First-principles data

monoclinic FeMoO4F (C2/c)
functional: r2SCAN+U
stiffness matrix element C46: 2.6 GPa